Computed values

Task: estimate the r²SCAN result for InNi4Mn in F-43m.
Answer: interband ε2 (0.5 eV) 64, interband ε2 (0.75 eV) 41, interband ε2 (1 eV) 36, interband ε2 (1.25 eV) 33, interband ε2 (1.5 eV) 25 and interband ε2 (2 eV) 17

Q: What does r²SCAN give for Pd2EuSi2 in I4/mmm?
A: The interband ε2 (3 eV) is 6.4 and the interband ε2 (5 eV) is 6.6.

Task: estimate the r²SCAN result for Cu5BaAs3 in Cmcm.
Answer: interband ε2 (0.5 eV) 39, interband ε2 (0.75 eV) 31, interband ε2 (1 eV) 17, interband ε2 (1.25 eV) 12, interband ε2 (1.5 eV) 7.6 and interband ε2 (2 eV) 10

Q: What does r²SCAN give for Cu6Mg6Y in Immm?
A: The interband ε2 (0.5 eV) is 166, the interband ε2 (0.75 eV) is 82, the interband ε2 (1 eV) is 38, the interband ε2 (1.25 eV) is 20, the interband ε2 (1.5 eV) is 13 and the interband ε2 (2 eV) is 8.0.

Q: What does r²SCAN give for Sr2BiZrO6 in P21/c?
A: The interband ε2 (3 eV) is 0.92 and the interband ε2 (5 eV) is 1.5.

Task: estimate the r²SCAN result for In2Pd9Y in P4/mmm.
Answer: interband ε2 (0.5 eV) 57, interband ε2 (0.75 eV) 42, interband ε2 (1 eV) 35, interband ε2 (1.25 eV) 22, interband ε2 (1.5 eV) 25 and interband ε2 (2 eV) 25

Task: estimate the r²SCAN result for PtIr2Rh2 in P-3m1.
Answer: interband ε2 (3 eV) 20 and interband ε2 (5 eV) 5.1

Task: estimate the r²SCAN result for Hf4AgS8 in F-43m.
Answer: interband ε2 (0.5 eV) 5.6, interband ε2 (0.75 eV) 1.0, interband ε2 (1 eV) 0.91, interband ε2 (1.25 eV) 0.99, interband ε2 (1.5 eV) 0.76 and interband ε2 (2 eV) 0.69

Q: What does r²SCAN give for InPt9Zr2 in P4/mmm?
A: The interband ε2 (0.5 eV) is 28, the interband ε2 (0.75 eV) is 29, the interband ε2 (1 eV) is 22, the interband ε2 (1.25 eV) is 25, the interband ε2 (1.5 eV) is 32 and the interband ε2 (2 eV) is 38.

Q: What does r²SCAN give for Sc6Ge2As3Te in C2/m?
A: The interband ε2 (3 eV) is 13 and the interband ε2 (5 eV) is 8.1.

Q: What does r²SCAN give for InAg5Ba6 in Immm?
A: The interband ε2 (0.5 eV) is 83, the interband ε2 (0.75 eV) is 25, the interband ε2 (1 eV) is 11, the interband ε2 (1.25 eV) is 11, the interband ε2 (1.5 eV) is 8.7 and the interband ε2 (2 eV) is 5.3.

Q: What does r²SCAN give for PtSi2 in Cmce?
A: The interband ε2 (3 eV) is 18 and the interband ε2 (5 eV) is 11.